First-principles data

[HSE06 on r²SCAN geometries] low-density amorphous structure of InGaZnO₄ at 5.53 grams per cubic centimetre, In atom (bonded to 6 O at 2.13 to 2.46 Å), no defects, quench #1 (remark: such values missed their lab check, which had only other elements; a learned potential made the glass): ¹¹⁵In quadrupole coupling C_Q (eQV_zz/h) = -179 MHz